Na₄Dy₃ScTe₈ (space group R-3m) by r2SCAN+rVV10 => distance to the next valence band 0.00 eV
melilite-type La₂Be₂GeO₇ by r²SCAN => distance to the next valence band 0.18 eV
KTlSr2Cl6 (space group R3) by r2SCAN+rVV10 => distance to the next valence band 0.77 eV
KCrS₃ (space group Immm) by r2SCAN+rVV10 => distance to the next valence band 0.33 eV
Pd₂P₂O₇ (palladium pyrophosphate) (space group C2/c) by r²SCAN => distance to the next valence band 0.00 eV
C₁₂H₂₆Cl₂N₆O₁₂Pd (space group P-1) by r2SCAN+rVV10 => distance to the next valence band 0.75 eV
C₃₀H₂₈S₂ (space group P-1) by r2SCAN+rVV10 => distance to the next valence band 0.59 eV
Rb₃Tl₂AgCl₆ (space group C2/m) by r2SCAN+rVV10 => distance to the next valence band 0.00 eV
KHgAsCl₆ (space group P312) by r2SCAN+rVV10 => distance to the next valence band 0.36 eV
Cs₂ThMo₃O₁₂ (space group Pnnm) by r²SCAN => distance to the next valence band 0.00 eV
Li₂CrO₄ (lithium chromate) (space group R-3) by r²SCAN => distance to the next valence band 0.00 eV
CdSbS2Cl (space group Pnma) by r²SCAN => distance to the next valence band 0.00 eV
CaSeO4 (space group I41/amd) by r²SCAN => distance to the next valence band 0.01 eV
Cs4CaCd3Br12 (space group Im-3m) by r2SCAN+rVV10 => distance to the next valence band 0.00 eV
NaAg2RhF6 (space group R-3) by r²SCAN => distance to the next valence band 0.00 eV
CuCd2GaS4 (space group Cm) by r²SCAN => distance to the next valence band 0.06 eV
C₁₂H₁₆N₆O₂ (space group C2/c) by r2SCAN+rVV10 => distance to the next valence band 0.00 eV
KLiCeS₃ (space group P2₁/m) by r2SCAN+rVV10 => distance to the next valence band 0.13 eV
K₈P₂S (space group Immm) by r2SCAN+rVV10 => distance to the next valence band 0.00 eV
CsLaIn₂Br₆ (space group R3) by r2SCAN+rVV10 => distance to the next valence band 0.47 eV
Cs6HBr5 (space group C2/m) by r2SCAN+rVV10 => distance to the next valence band 1.64 eV
Ce(TeO₃)₂ (space group P2₁/c) by r²SCAN => distance to the next valence band 0.00 eV
Ag₄RhF₇ (space group F-43m) by r²SCAN => distance to the next valence band 0.00 eV
SrCaLaBiO₆ (space group Pc) by r²SCAN => distance to the next valence band 0.00 eV
Na2MgSnSe4 (space group C2) by r2SCAN+rVV10 => distance to the next valence band 0.03 eV
RbLiHg₂Cl₆ (space group R-3) by r2SCAN+rVV10 => distance to the next valence band 0.00 eV
CuInZrS₃ (space group P2₁/m) by r²SCAN => distance to the next valence band 0.00 eV
KLiScBr5 (space group C2/c) by r2SCAN+rVV10 => distance to the next valence band 0.00 eV
Li₂MgZrTe₄ (space group P2/m) by r2SCAN+rVV10 => distance to the next valence band 0.00 eV
Cu₂SiS₃ (space group Cmc2₁) by r²SCAN => distance to the next valence band 0.28 eV
(C₆H₁₀N₂)(ClO₄)₂ (space group P-1) by r2SCAN+rVV10 => distance to the next valence band 0.11 eV
CsRbCa2As2 (space group P4mm) by r2SCAN+rVV10 => distance to the next valence band 0.12 eV